DFT results

* silicon (100) surface in the 2×1 reconstruction with one bromine atom bonded to each dimer atom, surface Br atom (bonded to Mo of the adsorbate; 2.5 Å above the adsorbate-free surface's top heavy atom) beside reacted MoO2Cl2 (turned into BrCl2MoO2 (with Br from the slab, on Si)), areal coverage of 0.85 per square nanometer: r2SCAN+rVV10 (remark: other products may be lower) bond length Br-Mo (to the adsorbate) 2.41 Å